Computed values

According to HSE, double perovskite MoZnSr2O6 in I4/m has a computed minimum vertical gap between the valence and conduction bands of 3.79 eV. At the DD-r2SCANH with spin-orbit coupling level, monoclinic AlCdAgTe3 in Cm shows an excess of the smallest direct bandgap over the fundamental bandgap at the DD-r2SCANH level of 0.00 eV. According to HSE06 + SOC, the AlPSb (Sb content 75%)/AlSb interface, coherently strained to (110)-oriented AlP0.25Sb0.75 has a conduction band offset E_c(second layer) − E_c(first layer) of -0.0138 eV, a valence band offset E_v(first layer) − E_v(second layer) of -0.340 eV, a computed bandgap of the first layer of 1.37 eV and a computed bandgap of the second layer of 1.01 eV. According to r2SCAN+rVV10 with HSE06 band edges, Fm-3m KCl(100) on Fm-3m PbSe(100) has a valence band offset E_v(film) − E_v(substrate) of -3.36 eV and a conduction band offset E_c(film) − E_c(substrate) of 2.93 eV. According to HSE06 + SOC, the In0.8125Ga0.1875As0.3125P0.6875/In0.6875Ga0.3125As0.1875P0.8125 interface, coherently strained to (001)-oriented InP has a conduction band offset E_c(second layer) − E_c(first layer) of 0.0996 eV, a valence band offset E_v(first layer) − E_v(second layer) of -0.0134 eV, a computed bandgap of the first layer of 1.10 eV and a computed bandgap of the second layer of 1.18 eV. At the r2SCAN+rVV10 level, I4/mmm Sr3Ti2O7(001) with a Pm-3m LaMg(100) overlayer shows a minimum atom–atom distance between film and substrate of 2.29 Å and an interface dipole of 1.24 eV. At the r2SCAN+rVV10 level, P21/m Nb2Se3(10-1) on Im-3m Ta(100) shows a work of separation per unit area of 2.28 J/m², a minimum atom–atom distance between film and substrate of 2.55 Å and an interfacial contact potential of 0.852 eV. At the r2SCAN+rVV10 level, Pm-3m VTc(110) on Pnma BiF3(100), fit 2 shows a minimum atom–atom distance between film and substrate of 1.85 Å and an interface dipole of -0.375 eV.